Simulation summary

| formula | symmetry | theory | volume [Å³/atom] |
|---|---|---|---|
| WSnPtS6 | Cm | rVV10 | 21 |